Simulation summary

DFT-r2SCAN predicts that an O atom (bonded to 1 In, 1 Ga and 1 Zn; 3.48 Å from the defect) at an O vacancy (charge 0; the missing O was bonded to 2 Ga and 2 Zn; nearest metals Ga at 1.5 Å, Ga at 1.6 Å, Zn at 2.5 Å, Zn at 3.3 Å and Zn at 3.6 Å) in amorphous InGaZnO4 of low density (5.24 g/cm³) (remark: not checked against measurements; a learned potential made the glass; with the core hole its sign may differ) has an initial-state O 1s core-level shift (CLS) from the mean O binding energy in the defect-free film of -0.45 eV and an initial-state O 1s core-level shift (CLS) from the same atom's binding energy in the pristine structure of -0.11 eV.